Computed values

clean monoclinic HfO2(-111) surface, Nb atom (in Cl4Nb; bonded to 4 Cl, and to 2 O of the surface) of reacted NbCl5 (split into Cl4Nb (on Hf and O) and Cl (on Hf)), coverage 0.76 per nm² by HSE06 ΔSCF on r2SCAN+rVV10 geometries (remark: its lab check passed, but had no case like this; its calibration, in a metal, may not carry over; other products may be lower; less sure, as electrons probably drifted into a level that the hole pulls down; less sure for a transition metal in a compound) -> core-level Nb 3d5/2 binding energy (from the vacuum level of the adsorbate-free surface, calibrated to one measured line) 212.86 eV